First-principles data

a-InGaZnO₄ at a low density of 5.53 g/cm³, O atom (bonded to 1 Ga and 2 Zn; 2.54 Å from the defect) at an O vacancy holding one H (charge -1; as H on metal; the missing O was bonded to 1 Ga and 2 Zn; nearest metals Zn at 1.8 Å, Zn at 2.5 Å, Ga at 2.7 Å, Zn at 3.4 Å and Ga at 3.8 Å) by r2SCAN (remark: not checked against measurements; a learned potential made the glass; metals trap two of the electrons, and in HSE06 such forms are almost never as stable as charge +1; without the cell's charged background, about 0.2 eV higher per unit of positive charge; with the core hole its sign may differ) → initial-state chemical shift of the O 1s binding energy from its mean in the defect-free film -0.47 eV, initial-state ΔBE(O 1s) vs. the same atom without the defect 0.13 eV